First-principles data

1. the gas-phase ion-pair formation e⁻ + Ti(OMe)4(OMe2) → Ti(OMe)4⁻ + Me2O⁺ + e⁻: ωB97M-V//ωB97X-D3(BJ) (remark: not checked against measurements) thermochemical threshold energy at 0 K 9.62 eV
2. clean Si(001)-(2×1) surface, ε_xx = ε_yy = +3.0%, reaction C (second layer) + Si (top layer) → C (top layer) + Si (second layer) (direct exchange between the top two layers; the two bonded atoms swap places directly, with no adatom or vacancy to help), 2.51 nm² cell: rev-vdW-DF2//r2SCAN+rVV10 (remark: not checked against measurements; a bare dimer is flat rather than buckled in some state; a structure isn't fully relaxed; its electronic state is in doubt; on this stretched face a flat dimer may be lower; the path was followed in a higher electronic state; the reference surface relaxed to a lower form; the surface rearranged as it relaxed) activation barrier 1.36 eV
3. bare Co(0001), Cl atom (in ClGa; bonded to Ga) of reacted GaCl3 (split into ClGa (on Co) and 2 × Cl (on Co)), coverage 1.19 per nm²: r2SCAN on r2SCAN+rVV10 geometries (remark: other products may be lower; a charge-transfer final state, so the main line may lie higher) Bader charge of Cl (with the core hole, counting its charge) 0.05 e, adsorbate's gain of Bader electrons with the core hole (which overstates the charge transfer) 0.84
4. β-Si₃N₄(0001) slab capped with 6.0 NH₂/nm² and 6.0 NH/nm², etch step (*N)2SnF2 + HF(g) + H2O(g) → (*N)SnF3···*NH + H2O(g) (HF adding across the Sn-N back bond, with H2O as the proton's relay; once the site has reacted with 1 HF; Sn in place of the reacting Si atom; the site also has a dative bond to *NH2), 1.50 nm² cell: rev-vdW-DF2//r2SCAN+rVV10 (remark: not checked against measurements; a proton is already shared or passed in the adsorbed state) co-adsorption energy of both molecules before reaction (negative if bound) -1.42 eV
5. Si(100)-(2×1) slab with one OH at the same end of every dimer in a row and one H at the opposite end, Ta atom (bonded to 5 F, and to O of the surface) of intact adsorbed TaF5, coverage 0.85 per nm²: PBEsol ΔSCF on r2SCAN+rVV10 geometries (remark: its lab check passed, but had no case like this; the surface is metastable, as it has a lower form; its calibration, in a metal, may not carry over; less sure, as electrons probably drifted into a level that the hole pulls down; less sure for a transition metal in a compound) core-level Ta 4f7/2 binding energy (from the vacuum level of the adsorbate-free surface, calibrated to one measured line) 31.55 eV
6. amorphous Ga-Zn mixed oxide with a molar Ga-to-Zn ratio of 5:1, O atom (of a hydroxyl; neighbours Ga at 1.92 Å (which has 4 O), Ga at 1.95 Å (5 O); H at 0.993 Å; 0.99 Å from the defect) at interstitial H (charge +1; as a hydroxyl; nearest metals Ga at 2.3 Å, Ga at 2.4 Å, Ga at 2.7 Å, Ga at 2.9 Å and Ga at 3.0 Å), 1 eV broadening, energy scale calibrated to ZnO's measured peak: LAK with a full core hole on r2SCAN geometries (remark: not checked against measurements; a learned potential made the glass) peak cross-section of the O K-edge absorption (1st of 2 peaks) 0.94 Mb, peak cross-section of the O K-edge absorption (2nd of 2 peaks) 1.50 Mb
7. C on Si's site near the interface of nitrided SiO2 on the polar faces of 4H-SiC, 0.9 Å into the amorphous SiO2 from interface 2, the C face, (000-1), of 4H-SiC against nitrided SiO2, at a site bonded to 1 C + 3 O: HISS (remark: one site in one model; one charge is only metastable; includes a wider rearrangement of the stack; its depth differs with its charge; the same calculation in HSE06 missed its lab check) transition level above valence band of 4H-SiC (+1/0) -0.01 eV, transition level above valence band of 4H-SiC (0/-1) 4.61 eV, transition level above valence band of 4H-SiC (0/-2) 3.88 eV
8. bare tetragonal SrTiO3(001), TiO2-ended, etch step CH2F2(g) → CH2F (on 1 O and 1 Ti) + F (on 1 Ti) (CH2F2 breaking its C-F bond), 1.21 nm² cell: rev-vdW-DF2//r2SCAN+rVV10 (remark: not checked against measurements) adsorption energy before reaction (negative if bound) -0.51 eV, reaction energy (from the separated reactants to the product) -2.04 eV